With HSE06+D3(BJ), we obtain for Y₂Cl₂I₃Br in No. 1 a calculated minimum direct band gap of 3.845 eV, a harmonic mean of the directional hole effective masses of 1.026 m_e, a Hill-averaged shear modulus G_H of 5.58 GPa, an E_Hill of 14.52 GPa and an isotropic Poisson ratio (VRH) of 0.300.